Computed values

[DFT-PBE] AgCuHgI4 (space group P222), +1.6% biaxial strain in the (100) plane: E(ε) − E(0) = 0.827 meV per atom, average in-plane stress (σ_xx + σ_yy)/2 (tensile > 0) = 0.233 GPa
[SevenNet-l3i5 (machine-learned potential)] Th3Si2 (space group P4/mbm), biaxial ε_∥ = -1%, (100) plane: E(ε) − E(0) = 2.131 meV per atom, average in-plane stress (σ_xx + σ_yy)/2 (tensile > 0) = -1.342 GPa